DFT results

[r2SCAN+rVV10] 5L-WS2 in the AbA/BaB/AcA/CbC/BcB stacking configuration, stacking sequence read from the bottom up, capital letters denote anions (remark: not checked against measurements): absolute Γ-point VBM position (referenced to the vacuum above) = -5.366 eV, fraction of the VBM state localized on layer 1 from the bottom = 2 %, fraction of the VBM state localized on layer 2 from the bottom = 12 %, fraction of the VBM state localized on layer 3 from the bottom = 35 %, fraction of the VBM state localized on layer 4 from the bottom = 40 %, fraction of the VBM state localized on layer 5 from the bottom = 11 %
[rev-vdW-DF2] a bilayer of WSSe (S-W-Se from the bottom) on WSe2 in AbA CbC stacking, sites lettered from the bottom, anions in capitals, strained to a common lattice (remark: not checked against measurements): VB edge position relative to E_vac on the upper side = -4.657 eV, conduction-band minimum (CBM) measured from the upper-surface vacuum level = -3.691 eV